DFT results

| crystal | space group | case | functional | remark | result |
|---|---|---|---|---|---|
| InGaZnO4 (amorphous, quench rate = 3 K/ps) | - | O atom (bonded to 2 Ga and 1 Zn; 2.92 Å from the defect) at an O vacancy holding one H (charge -1; as H on metal; the missing O was bonded to 1 Ga and 2 Zn; nearest metals Ga at 1.8 Å, Zn at 2.0 Å, Zn at 2.7 Å, Ga at 3.0 Å and Ga at 3.3 Å) | r²SCAN | not checked against measurements; a learned potential made the glass; metals trap two of the electrons, and in HSE06 such forms are almost never as stable as charge +1; includes a lasting rearrangement of the glass; without the cell's charged background, about 0.2 eV higher per unit of positive charge; with the core hole its sign may differ | O 1s binding energy shift in the initial-state approximation, relative to the O mean in the pristine film -0.07 eV; O 1s binding energy shift in the initial-state approximation, relative to the same atom without the defect -0.46 eV |
| Si(100) 2×1 with both atoms of every dimer bearing one Cl | - | etch step (*Si)2(*SiCl)SiCl + HCl(g) → (*Si)2SiCl2 + *SiHCl (HCl breaking the Si-Si dimer bond), 1.18 nm² supercell | rev-vdW-DF2//r²SCAN+rVV10 | r2SCAN+rVV10 missed its lab check on barriers; a lower path may exist | barrier height measured from the adsorbed state 1.58 eV; ETS relative to the separated reactants 1.44 eV; reverse activation barrier, Ea,rev 1.48 eV; Ea,overall (largest rise from any state to a later one) 1.58 eV |
| hydroxylated α-Al2O3(0001) surface with 15.3 bridging OH groups per nm² | - | band of the bend of OH bonded to two Al (the higher in wavenumber of 2 such; one mode per cell) at the reacting site before the step O-H* + SiH3(NSi2H6) → O-SiH3* + disilazane, 1.4 nm² surface cell | r²SCAN+rVV10 | such values missed their lab check in r2SCAN+rVV10 | harmonic vibrational wavenumber ν̃ 924 cm⁻¹; harmonic band position after H → D exchange 699 cm⁻¹ |
| OH-covered 4H-SiC(0001) (one OH on each outermost Si) | - | etch step (*C)3Si(OH) + HCl(g) → (*C)3SiCl + H2O(g) (HCl replacing OH), cell area 0.98 nm² | r²SCAN+rVV10 | on the hexagonally stacked one of this polytype's two terraces; the saddle may be that of another motion | Si-Cl distance at the transition state (a bond that the reaction forms) 4.60 Å; O-H distance at the transition state (a bond that the reaction forms) 0.99 Å; chlorine–hydrogen separation in the transition state for the bond that breaks 2.00 Å; silicon–oxygen separation in the transition state for the bond that breaks 3.77 Å |
| α-PbO2-type TiO2 with 5 Hf for Ti in 8 formula units | - | one quasi-random cell, stress-free | GGA-PBEsol | the same calculation in r2SCAN+rVV10 missed its lab check; these methods wrongly put other TiO2 phases below rutile; the α-PbO2-type cell's phonons weren't tested | energy with the rutile phase taken as zero -36.8 meV per formula unit |
| displacement of 3 H2O from [Ni(H2O)6]²⁺(aq) by C7H3NO4²⁻(aq) to form [Ni(C7H3NO4)(H2O)3](aq) | - | ligand, in any protonation state: dipicolinate | ωB97M-V/SMD//B3LYP-D4 with no outer waters | this method missed its lab check; the method's mean absolute error on like measurements is 8.1 log units | log10 K_assoc at T = 25 °C 19.7; standard Gibbs free energy of reaction at 25 °C -112.5 kJ mol⁻¹ |
| sinoite (disilicon dinitride oxide) | - | Co at the Si position, energetically preferred configuration in each charge state | DD-r²SCAN | not checked against measurements | ε(-/0) − Ev 1.87 eV; pressure derivative of the (0/-1) level position above the valence-band maximum 26 meV/GPa; pressure coefficient of EC − ε(0/-1) 38 meV/GPa |
| wurtzite Zn0.67Mg0.33O with Ce on 2.08% of the cation sites and compensating vacancies on 2.08% of the cation sites | - | stress-free, one quasi-random Zn30Mg16CeO48 cell | r²SCAN+rVV10 | - | average AIM (Bader) charge of Zn 1.27 e; average AIM (Bader) charge of Mg 1.73 e; average AIM (Bader) charge of Ce 2.34 e; average AIM (Bader) charge of O -1.42 e |
| thermal ALD of Al3Ti on Al-terminated Al3Ti(110) from Ti(CH3CH(CH3)O)4, then Al(N(CH3)2)3, then H2 | - | doses: 10 Pa for 2 s then 100 Pa for 10 s then 100 Pa for 10 s, with 5 s purges | a mean-field microkinetic model on RPBE//rev-vdW-DF2 (worse than guessing on published processes) | this model missed its lab check; the model has no sink for the precursor's carbon, so any that stays limits growth; saturation is unsure, as dense layers rebuild the surface; no growth of Al3Ti, with solid TiC favoured; that may be false, as this functional puts deposition too far uphill; not yet steady | net growth per cycle (GPC) of Al at 100 °C -0.024 atoms/nm²; net growth per cycle (GPC) of Ti at 100 °C 0.00 atoms/nm² |
| gas-phase reaction SrCl2 → SrCl + Cl | - | - | CCSD(T)//PBE0-D3(BJ) | not checked against measurements | reaction enthalpy for bond cleavage at 298 K 466.1 kJ mol⁻¹ |
| B2 ScCd | Pm-3m | r2SCAN structure | PBEsol + Boltzmann transport with a constant mean free path | the same calculation in r2SCAN missed its lab check | Hall carrier concentration nH at 295 K (from the magnitude of the mean RH) 4.60 ×10²² cm⁻³; ratio of Hall mobility to mean free path (in nm) at 295 K 1.18 cm2/V·s |
| m-zirconium(IV) oxide | - | H interstitial, total spin moment of 1 μB in the 0 charge state and 0 μB in the -1 charge state, with a metastable structure in the 0 charge state | HISS | one charge is never the lowest (negative U); one vibration describes it poorly; such values missed their lab check | Huang–Rhys S of the final charge state 0 after a vertical transition at the geometry of charge state -1 42; ħω_eff, charge state q = 0, along the 0/-1 configuration coordinate 39 meV; Huang–Rhys S of the final charge state -1 after a vertical transition at the geometry of charge state 0 37; ħω_eff, charge state q = -1, along the 0/-1 configuration coordinate 52 meV; spectral width of the emission at T = 0 K (e⁻ capture, initial q = 0) 0.63 eV |
| gaseous CHI2⁻ | - | anion of: diiodomethyl radical | ωB97M-V//ωB97X-D3(BJ) | - | multiplicity of the electronic ground state 1 |
| gas-phase dissociative ionization e⁻ + InMe → In⁺ + CH3 + 2 e⁻ | - | - | ωB97M-V//ωB97X-D3(BJ) | not checked against measurements | thermochemical threshold at 0 K 7.98 eV |
| subsurface interstitial O under the Al-terminated Al3Ta(110) surface | - | the most weakly bound atom of an adsorbed layer of 4.3 O atoms/nm² (3 per cell), with the others left on the surface, most stable site 2.15 to 5 Å deep | rev-vdW-DF2 | this method missed its lab check on pure metals | ΔE vs. O(ads) 2.58 eV |
| hexafluoroacetylacetone (enol) adsorbed on bare monoclinic HfO2(-111) | - | molecular adsorption, coverage 0.76 nm⁻² | HSE06-D3//r²SCAN+rVV10 | not checked against measurements; at best metastable, as a reacted form is lower in r2SCAN+rVV10 | adsorption energy (negative if bound) -2.48 eV |